DFT results

Li2IrIn in No. 216 by DFT (PBEsol) → density 8.81 g/cm³, energy above competing phases 34 meV/atom, states at Fermi level 0.31 per eV per atom
LiBiGe3Te5 in R3m, (0001) surface by DFT (r2SCAN) → surface energy 0.28 J/m2
Li3Ag3Sn(41-50) slab in No. 176 by r²SCAN+rVV10 → surface energy 0.90 J/m2
ReGaGe(101) slab in No. 107 by DFT (r2SCAN) → surface energy 2.03 J/m2
Mn3Pt7 in C2/m, species: O2 by DFT (r2SCAN) → energy given off on taking up O2 5.38 eV per molecule, mass that the first step takes up as O2 0.9 %
gamma-titanium aluminide(101) slab by DFT (r2SCAN) → surface energy 1.87 J/m2
thallium magnesium fluoride in No. 221 by hybrid DFT (HSE06) → formation energy -2.90 eV/atom
ordered Mg0.8Cd0.2Se in No. 156, magnesium-site gold (AuMg) by r²SCAN+rVV10, against HSE06's band edges → defect's acceptor level, above the valence-band top 1.13 eV, defect's deepest level, from the nearer band edge 1.13 eV
TaPd8 in I4/mmm by DFT (r2SCAN) → bulk modulus 199 GPa
ordered BeSnAs0.5P1.5(001) slab in No. 5 by DFT (r2SCAN) → surface energy 1.03 J/m2
Tb6HgSe4(013) slab in No. 63 by r²SCAN+rVV10 → surface energy 1.08 J/m2
ordered LiTa0.125Nb0.875O3 in No. 146, tantalum-site yttrium (YTa) by r²SCAN, against HSE06's band edges → defect's donor level, below the conduction-band bottom 3.73 eV, defect's acceptor level, above the valence-band top 1.31 eV, defect's deepest level, from the nearer band edge 1.31 eV, peak of the defect's emission 0.57 eV, defect's classical barrier to capture 0.03 eV
U3Ni3Bi4 in I-43d by DFT (r2SCAN) → formation energy -0.36 eV/atom
K3Ta2O7 in No. 139 by DFT (r2SCAN) → volume 14.5 Å³/atom
skutterudite LaOs4Sb12(310) slab by r²SCAN+rVV10 → surface energy 1.32 J/m2
NaTl3Se4 in No. 124 by r²SCAN+rVV10 → formation energy -0.52 eV/atom